Simulation summary

Within DFT-HSE06, S diffusing interstitially in zircon-type hafnium silicate (I4_1/amd) (q=+2) is found to have a migration barrier along [0 0 1] of 1.73 eV.
The (001) facet of triclinic ordered Sb2Se2.25S0.75 (P-1) (terminated by 2 Se, with 2 Sb and Se beneath and, on the other side, terminated by 2 Se, with 2 Sb and 2 Se beneath) was studied in r2SCAN+rVV10, where its mean surface energy γ equals 0.22 J/m2 and its average of the principal surface stresses (mean of both faces, tension positive) equals 0.2 N/m.